- SnGe3 (R-3m), uniaxially strained by +3% along [11-20]: GFN1-xTB (tight binding) volume 26.6 Å³/atom
- SiC (C2/m), uniaxially strained by -2.4% along [100]: r2SCAN meta-GGA lowest optical phonon at the zone centre (negative if imaginary) 226.0 cm⁻¹
- Mn2GaBi3 (P-4m2): r2SCAN+rVV10 volume 23.0 Å³/atom
- HgGeF6 (R-3): r2SCAN meta-GGA elastic Debye temperature 208.9 K
- Hg2Mg2Se3Te (P-4m2), +1.6% biaxial strain in the (100) plane, other dimensions held: r2SCAN meta-GGA energy relative to the unstrained cell 4.719 meV/atom, mean in-plane stress, positive in tension 1.566 GPa
- CsKCd2SPo2 (Cm), +3.6% (001) biaxial strain, out-of-plane dimension fixed: r2SCAN meta-GGA lowest optical phonon at the zone centre (negative if imaginary) 37.18 cm⁻¹
- B1 InN, -2.4% (110) biaxial strain, out-of-plane dimension fixed: r2SCAN meta-GGA lowest optical phonon at the zone centre (negative if imaginary) 314.5 cm⁻¹
- weberite-type La3TaO7, uniaxially strained by +1% along [100]: N12 energy relative to the unstrained cell 0.753 meV/atom, uniaxial stress, positive in tension 1.786 GPa